DFT results

| crystal | space group | case | functional | result |
|---|---|---|---|---|
| Hg2Zn2S3Se | R3m | - | Stillinger-Weber (force field) | minimum optical phonon frequency ω_min at the Γ point (imaginary modes negative) 43.70 1/cm |
| BePbPSb | Cc | - | HSE06 | minimum optical phonon frequency ω_min at the Γ point (imaginary modes negative) 56.53 1/cm |
| Sr2PdLi | P4/mmm | - | PET-MAD-S 1.6 (machine-learned potential) | minimum optical phonon frequency ω_min at the Γ point (imaginary modes negative) 58.63 1/cm |
| Mo3Si5Ge | C2 | - | PET-MAD-S 1.6 (machine-learned potential) | minimum optical phonon frequency ω_min at the Γ point (imaginary modes negative) 167.2 1/cm |
| GaAlAs2 | P-4m2 | shear strain of +3.6% between the [100] and [001] directions | PBEsol | minimum optical phonon frequency ω_min at the Γ point (imaginary modes negative) 68.97 1/cm |
| MgZn7Te8 | I-42m | - | PET-OMAD-S (machine-learned potential) | minimum optical phonon frequency ω_min at the Γ point (imaginary modes negative) 44.98 1/cm |
| carbon dioxide | P4_2/mnm | under 1 GPa pressure | PET-MAD-S 1.6+D3(BJ) (machine-learned potential) | minimum optical phonon frequency ω_min at the Γ point (imaginary modes negative) 114.7 1/cm |
| Mg3La3IrPd2 | P-62m | - | PET-OMat-S (machine-learned potential) | minimum optical phonon frequency ω_min at the Γ point (imaginary modes negative) 72.31 1/cm |
| Al3Ga2P2As3 | Cm | - | SevenNet-0 (machine-learned potential) | minimum optical phonon frequency ω_min at the Γ point (imaginary modes negative) 80.45 1/cm |
| SrCdGeSe4 | Ama2 | - | PET-OMat-S (machine-learned potential) | minimum optical phonon frequency ω_min at the Γ point (imaginary modes negative) 31.89 1/cm |
| Ti3HfCN3 | P4/mmm | - | PET-OMat-S (machine-learned potential) | minimum optical phonon frequency ω_min at the Γ point (imaginary modes negative) 188.9 1/cm |
| C10H4Br4N2 | Cc | under 6 GPa pressure | HSE06+D3(BJ) | minimum optical phonon frequency ω_min at the Γ point (imaginary modes negative) 51.90 1/cm |
| SrPbO3 | Imma | - | MACE-MPA-0 (machine-learned potential) | minimum optical phonon frequency ω_min at the Γ point (imaginary modes negative) -30.65 1/cm |
| Ir7Sn | Fm-3m | - | PBEsol | minimum optical phonon frequency ω_min at the Γ point (imaginary modes negative) 91.53 1/cm |
| potassium tellurate | I4/mmm | - | PBEsol | minimum optical phonon frequency ω_min at the Γ point (imaginary modes negative) 131.0 1/cm; ⟨ε∞⟩ 3.591; zero-frequency electronic refractive index (directional average) 1.895 |
| IrRhCoCu | P3m1 | - | SevenNet-l3i5 (machine-learned potential) | minimum optical phonon frequency ω_min at the Γ point (imaginary modes negative) 59.08 1/cm |